Ag1 Cu1 S2 Tl2 in P$\bar{4}$m2, #115 by r²SCAN+SOC (remark: doubtful: it includes the strain energy of another functional's geometry) -> TlCuS–TlAgS mixing energy (P4/nmm endmembers as reference) 50.27 meV/atom